When the band of the skeletal bend at Hf bonded to three N and O (mixed with the torsion of CH3 bonded to N; skeletal bend at N bonded to two C and Hf; one mode per cell) at the reacting site after the step O-H* + Hf(NMe2)4 → O-Hf(NMe2)3* + HNMe2 on Si0.5Ge0.5(100), dimers OH-terminated on Si and H-terminated on Ge, alternating sides along the row (cell area 1.2 nm²) is calculated with rev-vdW-DF2 (remark: one random arrangement of the alloy; the product may have lower forms), the wave number (harmonic) is 301 1/cm.